Calculations on LiAg₂Ge (Fm3̄m, no. 225) with rSCAN (remark: doubtful: it includes the strain energy of another functional's geometry) yield a formation energy per atom of -0.11 eV atom⁻¹. Calculations on the (010) surface of PbSO3 (P21/m) (8.0 Å film) with r2SCAN meta-GGA yield a surface formation energy of 0.49 J/m^2.